single Au atom adsorbed at an A-type, square-microfaceted step of Ag(111) / transition-state theory on r2SCAN+rVV10 (remark: this method missed its lab check on barriers; the prefactor is assumed, and may be tenfold off) / rate constant k(25 °C) per path for descent of the step by the exchange mechanism 5e+08 s⁻¹ / rate constant k(100 °C) per path for descent of the step by the exchange mechanism 2.4e+09 s⁻¹ / rate constant k(250 °C) per path for descent of the step by the exchange mechanism 1.4e+10 s⁻¹ / rate constant k(400 °C) per path for descent of the step by the exchange mechanism 3.7e+10 s⁻¹
single palladium adatom at a close-packed step of Al(100) / transition-state theory on r2SCAN+rVV10 (remark: this method missed its lab check on barriers; the prefactor is assumed, and may be tenfold off) / rate constant k(25 °C) per path for descent of the step by the exchange mechanism 1.1e+06 s⁻¹ / rate constant k(100 °C) per path for descent of the step by the exchange mechanism 2.1e+07 s⁻¹ / rate constant k(250 °C) per path for descent of the step by the exchange mechanism 6.4e+08 s⁻¹ / rate constant k(400 °C) per path for descent of the step by the exchange mechanism 4.3e+09 s⁻¹
a single Al adatom at a close-packed step of Nb(110) / transition-state theory on PBEsol (remark: the same calculation in r2SCAN+rVV10 missed its lab check on barriers; the prefactor is assumed, and may be tenfold off) / rate constant k(25 °C) per path for descent of the step by the exchange mechanism 86000 s⁻¹ / rate constant k(100 °C) per path for descent of the step by the exchange mechanism 2.8e+06 s⁻¹ / rate constant k(250 °C) per path for descent of the step by the exchange mechanism 1.6e+08 s⁻¹ / rate constant k(400 °C) per path for descent of the step by the exchange mechanism 1.4e+09 s⁻¹
a single Co adatom at an A step (with a square microfacet) of Mg(0001) / transition-state theory on RPBE with r2SCAN+rVV10's prefactor (remark: the same calculation in r2SCAN+rVV10 missed its lab check on barriers; the adatom is metastable, as it's lower once it enters or rearranges the surface; the prefactor is assumed, and may be tenfold off; only a scale, as the barrier is under 3 kT) / rate constant k(25 °C) per path for descent of the step by the exchange mechanism 9.3e+11 s⁻¹ / rate constant k(100 °C) per path for descent of the step by the exchange mechanism 1e+12 s⁻¹ / rate constant k(250 °C) per path for descent of the step by the exchange mechanism 1.2e+12 s⁻¹ / rate constant k(400 °C) per path for descent of the step by the exchange mechanism 1.3e+12 s⁻¹